First-principles data

Task: estimate the RPBE result for Ag self-diffusion in bulk fcc Ag (remark: the same calculation in r2SCAN missed its lab check).
Answer: V_Ag formation energy 0.66 eV and energy of formation of an Ag self-interstitial 2.56 eV